Calculated properties

gas-phase reaction ZnH(OiPr) → Zn + iPrOH / r2SCAN-D4//PBE0-D3(BJ) (remark: not checked against measurements) / activation enthalpy at 298 K (one step): 248.8 kJ/mol
wurtzite AlN doped with 41.7% Sc on the cation sites, (0001) growth plane, +1% biaxial strain, one quasi-random Al28Sc20N48 simulation cell, free of domain walls / PBEsol (remark: not checked against measurements; functionals disagree widely) / piezoelectric constant d33,f of a clamped film (along its normal): 32.33 pm/V
β-Si3N4(0001) with 6.0 OH and 6.0 NH per nm², after replacing 2.0 OH per nm² by Cl, 1.50 nm² cell / rev-vdW-DF2//r2SCAN+rVV10 (remark: the starting surface has a lower form) / shift of the vacuum level from the unmodified surface (against the potential deep in the slab): -0.12 eV
clean Si(001)-2×1, with its top layer of As, neutral As atom on Si's site, 2.36 nm² cell / HSE06-D3(BJ)//r2SCAN+rVV10 (remark: r2SCAN+rVV10 missed its lab check; its electronic state is in doubt) / segregation energy from the ninth atomic layer to the second atomic layer (negative if favourable): 0.11 eV / segregation energy from the ninth atomic layer to the third atomic layer (between the dimer rows) (negative if favourable): 0.15 eV / segregation energy from the ninth atomic layer to the third atomic layer (under a dimer row) (negative if favourable): -0.07 eV / segregation energy from the ninth atomic layer to the fourth atomic layer (between the dimer rows) (negative if favourable): 0.09 eV / segregation energy from the ninth atomic layer to the fourth atomic layer (under a dimer row) (negative if favourable): -0.04 eV / segregation energy from the ninth atomic layer to the sixth atomic layer (negative if favourable): -0.01 eV
(La, Ta) co-doped monoclinic Hf0.5Zr0.5O2 (P21/c) with 6.25% La and 6.25% Ta on the cation sites, film constrained in plane to the (001) net of the polar phase, biaxially strained by -2%, own lowest-energy orientation, alloy modeled by one Hf14Zr14La2Ta2O64 SQS / LDA (remark: not checked against measurements) / shortest edge of the pseudocubic cell: 4.934 Å / middle edge of the pseudocubic cell: 5.112 Å / longest edge of the pseudocubic cell: 5.332 Å
a free-standing (210) film of 8 cation layers cut from antipolar orthorhombic (Pbca) ZrO2, indexed on a 10.1 × 5.3 × 5.1 Å cell, bare / one-shot HSE06 on r2SCAN+rVV10 orbitals and geometries (remark: this method missed its lab check; the k-mesh can miss a band edge) / ionisation energy (from the bulk band edge, mean of both faces): 7.01 eV
monoclinic HfO2 [P21/c], interstitial Mg, in the lowest form on its migration path / PBEsol (remark: a rival form or path lies close; not checked against measurements) / lowest principal value of the elastic dipole (positive if it expands the crystal) (charge +2, Fermi level at the valence band top): -2.0 eV / middle principal value of the elastic dipole (positive if it expands the crystal) (charge +2, Fermi level at the valence band top): 9.0 eV / highest principal value of the elastic dipole (positive if it expands the crystal) (charge +2, Fermi level at the valence band top): 16.5 eV
amorphous In-Ga oxide (In:Ga = 1:1), In atom (bonded to 5 O; 2.65 Å from the defect) at an O vacancy holding two H (charge 0; as two H on metals; the missing O was bonded to 1 In and 2 Ga; nearest metals Ga at 1.9 Å, Ga at 2.0 Å, In at 2.2 Å, In at 3.5 Å and Ga at 3.7 Å) / r2SCAN (remark: not checked against measurements; a learned potential made the glass; with the core hole its sign may differ) / initial-state In 1s binding-energy shift (relative to its element's mean in the defect-free film): 0.43 eV / initial-state In 1s binding-energy shift (relative to the same atom without the defect): 0.00 eV